Calculated properties

crystal	symmetry	case	method	remark	result
Ta4ZnCa3N4O8	P-42m	-	r²SCAN50	doubtful: it includes the strain energy of another functional's geometry	mixing enthalpy with respect to I4/mcm CaTaNO2 and I4/mcm ZnTaNO2 5.863 meV/atom
Zn3Mg2S4Se	I-4m2	-	PBEsol+D3(BJ)	-	calculated bandgap 2.40 eV
Au4Ag3	Immm	(010) surface, 10.2 Å film	PBEsol	-	workfunction 4.77 eV
TaNbIn	I4mm	(100) surface, 5.2 Å film	PBEsol	-	γ_surf 2.32 J/m^2